Computed values

| Compound | Space group | Case | Theory | Result | measured |
|---|---|---|---|---|---|
| AlNbO3 | C2/m | - | r²SCAN | density 5.39 g/cm³; energy above competing phases 89 meV/atom; cohesive energy 6.57 eV/atom | - |
| Ba4Sc3O10 | I4/mmm | - | r²SCAN | density 5.35 g/cm³; energy above competing phases 91 meV/atom; cohesive energy 5.89 eV/atom; states at Fermi level 0.64 per eV per atom | - |
| NiNbF8 | P-1 | - | r2SCAN+U+rVV10 | density 3.87 g/cm³; energy above competing phases 22 meV/atom | - |
| MnScThO5 | P21/c | - | r2SCAN+U | density 6.99 g/cm³ | - |
| V2O5 | Pnma | - | r2SCAN+rVV10 | density 3.49 g/cm³; energy above competing phases 20 meV/atom; cohesive energy 5.93 eV/atom | V2O5 (Pmmn): cohesive energy 5.56 eV per atom; V2O5 (orthorhombic, Pmmn): density 3.35 g/cm³ |
| BaOsO3 | Pm-3m | no spin | r²SCAN | density 9.64 g/cm³; cohesive energy 5.61 eV/atom; states at Fermi level 0.954 per eV per atom | - |
| LiBa3Ni2N3 | Cccm | - | r²SCAN | density 5.48 g/cm³; energy above competing phases 69 meV/atom; cohesive energy 4.00 eV/atom; states at Fermi level 0.22 per eV per atom | - |
| IrAg | R-3m | - | r²SCAN | density 16.05 g/cm³; energy above competing phases 196 meV/atom; cohesive energy 4.80 eV/atom; states at Fermi level 0.79 per eV per atom | - |
| NbMn | Pm-3m | - | r²SCAN | density 8.64 g/cm³; cohesive energy 4.81 eV/atom; states at Fermi level 0.297 per eV per atom | - |
| Sr6(O2)7 | C2/m | - | r²SCAN | density 4.31 g/cm³; energy above competing phases 13 meV/atom; cohesive energy 4.40 eV/atom | - |
| MnFeGa2 | I4/mmm | - | r²SCAN | density 7.75 g/cm³; energy above competing phases 7 meV/atom; cohesive energy 3.57 eV/atom; states at Fermi level 0.28 per eV per atom | - |
| FePt6Cu | Fm-3m | - | r²SCAN | density 18.41 g/cm³; energy above competing phases 16 meV/atom; cohesive energy 5.54 eV/atom; states at Fermi level 0.83 per eV per atom | - |